We ran LDA on a v(Y)[0] center in YCu3O4 (space group #223) (32 atoms per supercell, pure elements as reference) (remark: doubtful: it includes the strain energy of another functional's geometry) and found that its formation energy is 8.34 eV.
When a neutral Ca-on-Zn antisite (5-fold site) in Ca2Au4Zn3Sn (space group P-4m2) (30-atom cell, from the pure elements) is calculated with LDA (remark: doubtful: it includes the strain energy of another functional's geometry), the formation energy is 0.19 eV.
When a v(In)[0] center (site 2 of 3) in PdIn6 (space group #123) (28-site supercell, μ_Pd at the Pd-rich limit) is calculated with HSE06 (remark: doubtful: it includes the strain energy of another functional's geometry), the formation energy is 0.21 eV.
When a v(Br)[0] center (2-fold site) in CaTl2Br4 (space group #2) (35 atoms per supercell, pure elements as reference) is calculated with LDA (remark: doubtful: it includes the strain energy of another functional's geometry), the formation energy is 4.46 eV.
When a v(Ni)[0] center (next to 3 Ag and 8 In) in PdNi2Ag3In9 (space group #156) (45 atoms per supercell, pure elements as reference) is calculated with r2SCAN, the formation energy is 0.47 eV.
We ran r2SCAN+SOC on a v(Zn)[0] center (site 3 of 4) in HfZr2NbZn8 (space group #8) (36 atoms per supercell, pure elements as reference) (remark: doubtful: it includes the strain energy of another functional's geometry) and found that its formation energy is 2.13 eV.
When a H(i)[0] center in Ca5Ge3H (space group #140) (36 atoms per supercell, pure elements as reference) is calculated with LDA (remark: doubtful: it includes the strain energy of another functional's geometry), the formation energy is -0.45 eV.
We ran mBEEF on a N(As)[0] center (next to 3 Ga and 1 In) in InGa5N4As2 (space group #8) (36 atoms per supercell, pure elements as reference) (remark: doubtful: it includes the strain energy of another functional's geometry) and found that its formation energy is -0.75 eV.